Calculated properties

B3LYP-D4/C-PCM gives the aqueous cleavage of the Si-O bond of Si(OH)2-O in the ring Si(OH)2O(SiH2O)4 (a cluster model of SiO2) by HF with H3O⁺ (1 M pre-complexed etchant, +3 explicit H2O, associative route) (remark: this method missed its lab check) a Gibbs energy rise at 25 °C (between the two points that set ωB97M-V's barrier) of 65.7 kJ/mol.
B3LYP-D4/C-PCM gives the aqueous cleavage of the Si-H bond of Si(GeH3)3-H (a cluster model of SiGe) by HF2⁻ (3 further explicit waters, etchant at 1 mol/L, associative path) (remark: this method missed its lab check) a Gibbs energy rise at 25 °C (between the two points that set ωB97M-V's barrier) of 108.1 kJ/mol.
B3LYP-D4/C-PCM gives the reaction of the silicon oxynitride model cluster Si(OSiH3)2(NH2)-NHSiH3 with aqueous OH⁻ to break the Si–N bond (extra explicit waters: 3, etchant: 1 M, mechanism: associative) (remark: this method missed its lab check; probably overstates the barrier, as another protonated group would leave first; ωB97M-V's Si-N barriers are far below those from measured etch rates) a Gibbs energy rise at 25 °C (between the two points that set ωB97M-V's barrier) of 56.2 kJ/mol.
B3LYP-D4/C-PCM gives the Ge-Ge bond oxidation by aqueous HOCl in wet etching of germanium (modeled as a GeH2(GeH3)-GeH3 cluster) (extra explicit H2O: 3, etchant: 1 mol/L, mechanism: one-step oxidation) (remark: this method missed its lab check; B3LYP-D4 and ωB97M-V disagree, so the saddle may be misplaced; ωB97M-V's barriers for Ge and SiGe are far above those from measured etch rates) a Gibbs energy rise at 25 °C (between the two points that set ωB97M-V's barrier) of 106.1 kJ/mol.